Within DFT-r2SCAN, Zr6CuZn5 in Immm is found to have an unscreened intraband plasma energy of 2.84 eV, a minimum unscreened plasma energy over polarizations of 2.59 eV, a lowest bulk plasmon energy of 15.12 eV, an opaque-surface solar absorptance α_sol of 46 %, a daylight transmission at 10 nm thickness of 20 % and a width of the hyperbolic region of 0.00 eV.
quadruple perovskite SmCu3Mn4O12 was studied in r²SCAN+U, where its (V_xx − V_yy)/V_zz at the Mn site equals 0.00, its magnitude of e²qQ/h at the Mn site equals 8.78 MHz, its maximum manganese nuclear quadrupole resonance (NQR) frequency equals 2.63 MHz, its V_zz(O) equals -8.21 ×10²¹ V/m², its (V_xx − V_yy)/V_zz at the O site equals 0.88 and its magnitude of e²qQ/h at the O site equals 5.08 MHz.
U2Fe3Si5 in Ibam was studied in DFT-r2SCAN, where its minimum Fe–Si interatomic distance equals 2.33 Å and its minimum U–Si interatomic distance equals 2.89 Å.
GdCmS3 in Pnma was studied in DFT-r2SCAN, where its S 3p orbital occupancy per atom equals 4.6 and its normalized first moment of the occupied S 3p projected density of states about the VBM equals -2.17 eV.